Compound, Space group, System, Functional, Remark, Result
FeCoB, Fmmm, -, PW91, -, electronic density of states near the Fermi level (within about 0.2 eV) 0.775 states/eV per atom; near-E_F spin polarization -23.83 %; max. atomic spin moment m_s 1.917 Bohr magnetons
Pt3S2Se4, "C2/m, monoclinic", "ordering with C2/m symmetry, 39% of pairs unlike", PBE+D3(BJ), doubtful, electronic density of states near the Fermi level (within about 0.2 eV) 0.177 states/eV per atom
TiTa3Mo4, Cmm2, -0.5% biaxial strain in the (010) plane, PBEsol, -, electronic density of states near the Fermi level (within about 0.2 eV) 0.911 states/eV per atom; strain energy 0.795 meV/atom; average in-plane stress (σ_xx + σ_yy)/2 (tensile > 0) -1.472 GPa
CoNiAl, "Cm, monoclinic", +1% isotropic strain within the (001) plane, PBE, -, electronic density of states near the Fermi level (within about 0.2 eV) 0.896 states/eV per atom; near-E_F spin polarization -35.40 %; max. atomic spin moment m_s 0.663 Bohr magnetons; strain energy 1.595 meV/atom; average in-plane stress (σ_xx + σ_yy)/2 (tensile > 0) 2.510 GPa